DFT results

When a (0 0 1)-oriented surface of rock-salt HfN (13.5 Å thick film) is calculated with r²SCAN+SOC, the DOS within ~0.2 eV of EF is 0.258 states/eV per atom.
When a (11-20)-oriented surface of hexagonal HfSe (space group P-6m2) (7.0 Å thick film) is calculated with DFT (PBEsol) (remark: doubtful), the DOS within ~0.2 eV of EF is 0.597 states/eV per atom.